Computed values

Compound; System; Theory; Remark; Result
α-cristobalite SiO2(101) slab terminated by 4.9 single Si–OH groups per nm² of surface; etch step (*NH)SiF(CH3)2 + HCl(g) → *NH2 + SiClF(CH3)2(g) (HCl breaking the last Si-N back bond), 1.63 nm² cell; HSE06-D3(BJ)//r2SCAN+rVV10 with a CCSD(T) cluster correction; not checked against measurements; "ΔE (separated reactants → separated products) 0.04 eV; reaction energy ΔEr (free reactants to adsorbed products, desorption excluded) -0.45 eV; E_des of the gaseous product 0.49 eV"
amorphous In-Ga-Zn oxide (In:Ga:Zn = 3:1:1); In atom (bonded to 6 O at 2.08 to 2.59 Å), defect-free, quenched sample 8; HSE06 on r2SCAN geometries; "such values missed their lab check, which had only other elements; a learned potential made the glass"; QCC C_Q for In-115 223 MHz
adsorbed HCOOH on Mo(321) with preadsorbed N(CH3)2 at 3.6 per nm²; 1.11 nm² cell; rev-vdW-DF2; this method missed its lab check on clean surfaces; "adsorbate binding energy (negative = attractive) -1.49 eV; ΔE_ads relative to the clean surface (positive = weaker adsorption) 0.28 eV"
amorphous In-Zn mixed oxide with a molar In-to-Zn ratio of 1:3; "O atom (bonded to 1 In and 2 Zn; 1.86 Å from the defect) at an O vacancy holding two H (charge +2; as one H on metal and a hydroxyl; the missing O was bonded to 4 Zn; nearest metals Zn at 1.9 Å, Zn at 1.9 Å, Zn at 2.1 Å, Zn at 3.2 Å and Zn at 3.4 Å)"; LAK on r2SCAN geometries; "such values missed their lab check; a learned potential made the glass"; C_Q(¹⁷O) 3.96 MHz